DD-r2SCANH run on orthorhombic B3O4F (space group Ama2, No. 40) finished: computed band gap = 12.86 eV
r2SCAN+rVV10 run on Th2C2Br (space group C2/m) finished: computed band gap = 0.00 eV